First-principles data

crystal, case, theory, remark, shift in adsorption energy vs. the clean surface (positive if weaker) [eV]
CH3CH2O adsorbate on Ru(0001) precovered with ethylcyclopentadienyl at an areal density of 1.9 nm⁻², supercell area of 1.59 nm², RPBE//rev-vdW-DF2, the same calculation in rev-vdW-DF2 missed its lab check on clean surfaces; the clean surface's cell may differ in width, 0.24